Within r2SCAN, the (1 1 0) facet of TcCoAl [I4mm] is found to have a surface energy σ of 2.4 J m⁻².